sphalerite-type cadmium(II) telluride
functional: r2SCAN+rVV10
change of the mean refractive index with pressure: -8.49 10⁻³ per GPa
largest stress-optic coefficient: 52 per TPa
largest acousto-optic figure of merit for longitudinal sound: 23.77 10⁻¹⁵ s³/kg
largest Brillouin figure n⁷p²/ρv: 7.9 10⁻⁹ m² s/kg

orthorhombic zinc germanium dinitride in Pna2_1
functional: r2SCAN+rVV10
change of the mean refractive index with pressure: -4.05 10⁻³ per GPa
largest stress-optic coefficient: 5.30 per TPa
largest acousto-optic figure of merit for longitudinal sound: 4.28 10⁻¹⁵ s³/kg
largest Brillouin figure n⁷p²/ρv: 73.9 10⁻⁹ m² s/kg

CuMg2InS4 in Pmn2_1
functional: r2SCAN+rVV10
change of the mean refractive index with pressure: -0.25 10⁻³ per GPa
largest stress-optic coefficient: 26.14 per TPa
largest acousto-optic figure of merit for longitudinal sound: 7.90 10⁻¹⁵ s³/kg
largest Brillouin figure n⁷p²/ρv: 86.1 10⁻⁹ m² s/kg

Li2Tl2GeTe4 in Ibam
functional: r2SCAN+rVV10
change of the mean refractive index with pressure: 135.16 10⁻³ per GPa
largest stress-optic coefficient: 246.7 per TPa
largest acousto-optic figure of merit for longitudinal sound: 1251.82 10⁻¹⁵ s³/kg
largest Brillouin figure n⁷p²/ρv: 5677.3 10⁻⁹ m² s/kg

WO3 in P21/c
functional: r2SCAN
change of the mean refractive index with pressure: 20.26 10⁻³ per GPa
largest stress-optic coefficient: 82.03 per TPa
largest acousto-optic figure of merit for longitudinal sound: 137.37 10⁻¹⁵ s³/kg
largest Brillouin figure n⁷p²/ρv: 2846.7 10⁻⁹ m² s/kg

InGa2Te3 in C2/m
functional: r2SCAN+rVV10
change of the mean refractive index with pressure: 137.19 10⁻³ per GPa
largest acousto-optic figure of merit for longitudinal sound: 2673.77 10⁻¹⁵ s³/kg
largest Brillouin figure n⁷p²/ρv: 27206 10⁻⁹ m² s/kg

Y2Ti3O9 in Pna2_1
functional: r2SCAN+rVV10
change of the mean refractive index with pressure: 1.91 10⁻³ per GPa
largest stress-optic coefficient: 6.60 per TPa
largest acousto-optic figure of merit for longitudinal sound: 5.09 10⁻¹⁵ s³/kg
largest Brillouin figure n⁷p²/ρv: 221.2 10⁻⁹ m² s/kg

In3GaO6 in Ia-3
functional: r2SCAN+rVV10
change of the mean refractive index with pressure: -4.14 10⁻³ per GPa
largest stress-optic coefficient: 3.43 per TPa
largest acousto-optic figure of merit for longitudinal sound: 2.65 10⁻¹⁵ s³/kg
largest Brillouin figure n⁷p²/ρv: 79.7 10⁻⁹ m² s/kg